r2SCAN meta-GGA gives the (11-20) surface plane of MoWN2 (molybdenum tungsten nitride) in P-6m2 (5.7-Å-thick slab) an average nearest-neighbor distance ⟨dNN⟩ of 2.088 Å, a film thickness measured between the outermost atomic centers of 4.138 Å and a shortest interatomic distance d_min of 2.050 Å.